Simulation summary

With r2SCAN meta-GGA, we obtain for AuLa2Pt in Pmc21 a R at λ = 450 nm of 40 %, a R at λ = 550 nm of 43 %, a R at λ = 633 nm of 51 % and a R at λ = 650 nm of 53 %. With r2SCAN meta-GGA, we obtain for AgAl4Ga3 in Imm2 a R at λ = 450 nm of 88 %, a R at λ = 550 nm of 87 %, a R at λ = 633 nm of 87 % and a R at λ = 650 nm of 87 %. With r2SCAN meta-GGA, we obtain for BPt2 in Pnnm a R at λ = 450 nm of 46 %, a R at λ = 550 nm of 45 %, a R at λ = 633 nm of 48 % and a R at λ = 650 nm of 48 %. Calculations on AuLa2Y in Imm2 with r2SCAN meta-GGA yield a R at λ = 450 nm of 60 %, a R at λ = 550 nm of 62 %, a R at λ = 633 nm of 60 % and a R at λ = 650 nm of 60 %. With r2SCAN meta-GGA, we obtain for MgNiRuSc in F-43m a R at λ = 450 nm of 41 %, a R at λ = 550 nm of 46 %, a R at λ = 633 nm of 60 % and a R at λ = 650 nm of 60 %. With r2SCAN meta-GGA, we obtain for CaPd6Y5 in Immm a R at λ = 450 nm of 35 %, a R at λ = 550 nm of 51 %, a R at λ = 633 nm of 64 % and a R at λ = 650 nm of 64 %. With r2SCAN meta-GGA, we obtain for CuIrMg3PdY3 in P-6 a R at λ = 450 nm of 54 %, a R at λ = 550 nm of 58 %, a R at λ = 633 nm of 59 % and a R at λ = 650 nm of 60 %. Calculations on PdPtV6 in Pm-3 with r2SCAN meta-GGA yield a R at λ = 450 nm of 61 %, a R at λ = 550 nm of 67 %, a R at λ = 633 nm of 69 % and a R at λ = 650 nm of 69 %. Calculations on GaNi2Zr2 in P4/mbm with r2SCAN meta-GGA yield a R at λ = 450 nm of 52 %, a R at λ = 550 nm of 54 %, a R at λ = 633 nm of 51 % and a R at λ = 650 nm of 52 %. With r2SCAN meta-GGA, we obtain for Au4PdY5 in P4/mmm a R at λ = 450 nm of 31 %, a R at λ = 550 nm of 32 %, a R at λ = 633 nm of 57 % and a R at λ = 650 nm of 61 %. Calculations on Al4Au3CuY2 in P-4m2 with r2SCAN meta-GGA yield a R at λ = 450 nm of 46 %, a R at λ = 550 nm of 43 %, a R at λ = 633 nm of 61 % and a R at λ = 650 nm of 63 %. With r2SCAN meta-GGA, we obtain for Cu3La3Ni in Imm2 a R at λ = 450 nm of 51 %, a R at λ = 550 nm of 58 %, a R at λ = 633 nm of 61 % and a R at λ = 650 nm of 62 %.